neutral Se atom interacting with a neutral Kr atom in vacuum, lowest electronic state found, relative to the separate atoms by scalar-relativistic Hartree-Fock (remark: not checked against measurements) → interaction energy (2.2 Å apart) 2.870 eV, interaction energy (2.4 Å apart) 2.171 eV, interaction energy (2.6 Å apart) 1.237 eV, interaction energy (2.8 Å apart) 0.701 eV, interaction energy (3 Å apart) 0.394 eV, interaction energy (3.25 Å apart) 0.189 eV
N on O's site in amorphous In-Ga-Zn oxide (In:Ga:Zn = 3:2:1), at an O site originally bonded to Ga at 1.91 Å, In at 2.17 Å, In at 2.21 Å, Zn at 2.24 Å by HSE06 (relaxed in HSE06) (remark: a learned potential made the glass; not checked against measurements, and a related check on crystals missed; one site in one model) → reaction energy of filling the O vacancy (negative if favourable) (from ½N2, charge 0 when empty and -1 when filled, Fermi level at the conduction band minimum) 0.00 eV, reaction energy of filling the O vacancy (negative if favourable) (from ½N2, charge +2 when empty and -1 when filled, Fermi level at the conduction band minimum) 0.79 eV
4H-SiC (space group P6₃mc) in which As replaces 2.08% of the Si atoms (1.0×10²¹ cm⁻³), periodic array of neutral dopants, site beside 4 C (quasi-cubic), at the undoped r2SCAN lattice, site symmetry 3m, no spin-orbit coupling by r²SCAN (remark: the same calculation in HSE06 missed its lab check; another form is close in energy, and other methods may prefer it) → optical effective mass (undoped host with as many electrons in rigid bands) 0.430 m_e, unscreened plasma energy (undoped host with as many electrons in rigid bands) 1.80 eV
tungsten disilicide in I4/mmm, O atoms randomly occupying interstitial sites, 3.2 per 100 lattice sites by GGA-PBEsol → density 9.78 g/cm³, volume change from the perfect crystal with as many sites (uncertain by 0.5 points or more) 2.4 %
neutral He atom interacting with a neutral Cr atom in vacuum, lowest electronic state found, the interaction energy over the bare nuclei's repulsion by scalar-relativistic r2SCAN (remark: not checked against measurements) → screening function (0.05 Å apart) 0.699, screening function (0.07 Å apart) 0.621, screening function (0.1 Å apart) 0.526, screening function (0.125 Å apart) 0.464, screening function (0.15 Å apart) 0.414, screening function (0.2 Å apart) 0.334
PZT 50/50 in R3m, ruthenium interstitial by G0W0@r2SCAN + r2SCAN relaxation energies (remark: a lower state may be missing; less sure for a partly filled d or f shell; the host's gap is unsure; not converged with the cell's size; not checked against measurements) → transition level above valence band (+2/+1) 2.34 eV, transition level above valence band (+1/0) 2.67 eV
neutral B atom interacting with a neutral C atom in vacuum, lowest electronic state found by scalar-relativistic r2SCAN → highest occupied orbital energy (0.6 Å apart) -6.20 eV, highest occupied orbital energy (0.7 Å apart) -6.65 eV, highest occupied orbital energy (0.8 Å apart) -7.15 eV, highest occupied orbital energy (0.9 Å apart) -7.49 eV, highest occupied orbital energy (1 Å apart) -7.15 eV, highest occupied orbital energy (1.1 Å apart) -6.94 eV
cobalt monosilicide in P213, random vacancies on the Co sublattice, 6.2 per 100 lattice sites, or 12% of the Co sites, atoms at rest, averaged over directions by r2SCAN + Kubo-Greenwood on PBEsol geometries (remark: not checked against measurements; unreliable and perhaps mostly an artifact, as the method gives even the perfect crystal a sizable resistivity; the host has few or slow carriers, so it may be off severalfold) → residual resistivity 365 μΩ cm, residual resistivity per defect concentration 58 μΩ cm per % of sites
gaseous ICl2, name: iodine dichloride by ωB97M-V//ωB97X-D3(BJ) → change in the anion's energy on relaxing from the neutral's geometry -0.86 eV
Br atom loss from gaseous RhBr(CO)3 to form Rh(CO)3 by ωB97M-V//ωB97X-D3(BJ) (remark: not checked against measurements) → bond dissociation energy at 0 K 3.17 eV
4H-SiC in P63mc, Ca on Si's site, on the 2a site with 4 C neighbours at a mean 1.88 Å by HSE (remark: the host's gap may be too narrow) → transition level above valence band (+1/0) 0.57 eV, transition level below conduction band (+1/0) 2.57 eV, transition level above valence band (0/-1) 1.00 eV, transition level below conduction band (0/-1) 2.14 eV, transition level above valence band (-1/-2) 1.56 eV, transition level below conduction band (-1/-2) 1.58 eV
RuAl in Pm-3m, Pt on Ru's site by r²SCAN (remark: not checked against measurements) → formation energy relative to that of Pt's most stable site (extreme Ru-rich limit, where a native defect costs no energy) 0.00 eV, formation energy relative to that of Pt's most stable site (extreme Al-rich limit, where a native defect costs no energy) 0.00 eV, formation energy relative to that of Pt's most stable site (chemical potentials midway between their two extremes) 0.00 eV